Task: estimate the DFT (PBEsol) result for fluorite-type platinum dialuminide (#225).
Answer: DOS near EF (about ±0.2 eV) 0.393 states/eV per atom and Fermi velocity averaged over the Fermi surface 9.889 10⁵ m/s

Q: What does DFT-LDA give for the ScGaO₃(100) surface (#12) (t_film = 6.3 Å)?
A: The valence band maximum below the vacuum level is 7.0 eV.

Task: estimate the DFT (PBEsol) result for dimanganese arsenide (#129).
Answer: magnetic moment 1.6 μB/atom

Task: estimate the DFT (PBE) result for NaLi₅CdCl₈ (#71).
Answer: shear modulus (VRH average) 14.21 GPa, isotropic Young's modulus in the Voigt–Reuss–Hill (VRH) scheme 36.12 GPa, max. Γ phonon freq. (computed cell) 346.2 1/cm, ΔE_mix vs. Fm3̄m Na₆CdCl₈ and Fm3̄m Li₆CdCl₈ 8.366 meV/atom, Poisson's ratio (Hill) 0.271 and speed of sound (longitudinal, polycrystalline) 4.234 km/s

Task: estimate the DFT (PBE) result for the CoCu(112̄0) surface (#187) (t_film = 7.4 Å).
Answer: DOS near EF (about ±0.2 eV) 1.032 states/eV per atom, spin polarisation of the electronic states near the Fermi level -72.90 % and highest spin moment of any atom 1.792 μ_B

Q: What does DFT (PBEsol) give for the CoAg(112̄0) surface (#187) (t_film = 5.3 Å)?
A: The DOS near EF (about ±0.2 eV) is 1.071 states/eV per atom, the spin polarisation of the electronic states near the Fermi level is -64.38 % and the highest spin moment of any atom is 1.791 μ_B.

Task: estimate the revPBE result for K₂MnTe₂ (#72).
Answer: highest spin moment of any atom 4.553 μ_B

Task: estimate the DFT (r2SCAN) result for arsenic substituting for silicon in Ba₃Al₃SiGe₂ (#155) (1 out of 4).
Answer: DOS near EF (about ±0.4 eV) 0.457 states/eV per atom

Task: estimate the PET-OMat-S+D3(BJ) (machine-learned potential) result for Sr₂TiSnO₆ (#87).
Answer: average volume per atom 13 A^3/atom

Q: What does DFT (PBE) give for the MgZnO₂(110) surface (#123) (t_film = 8.6 Å)?
A: The calculated electronic band gap is 1.2 eV.
Measurements on Mg0.5Zn0.5O (alloy) find a band gap of 4.5 eV (film).

Q: What does DFT (r2SCAN) give for gallium substituting for tin in SnSi₃ (#160) (1 out of 7)?
A: The energy of substitution is -0.2 eV.

Task: estimate the PBE+D3(BJ) result for NbMoS₄ (#187).
Answer: average volume per atom 18 A^3/atom

Task: estimate the DFT (PBE) result for the high-temperature lanthanum borate(010) surface (t_film = 7.7 Å).
Answer: E_vac − E_CBM 2.5 eV

Task: estimate the DFT (PBE) result for In₂AlP₂As (#156) (biaxially strained by +1.5% in the ordered crystal's own (0001) plane).
Answer: cell length a 4.224 Å and cell parameter along the c axis 10.07 Å

Task: estimate the HSE06@PBE result for hafnium oxide (#29).
Answer: calculated electronic band gap 6.3 eV
When HfO2 (phase not stated) is measured, the band gap is 5.8 eV (approximate).

Task: estimate the DFT (PBE) result for Bi₄Sb₄Te₃Se₃ (#8).
Answer: ΔE_mix vs. C2/m Bi₈Te₃Se₃ and C2/m Sb₈Te₃Se₃ 2.635 meV/atom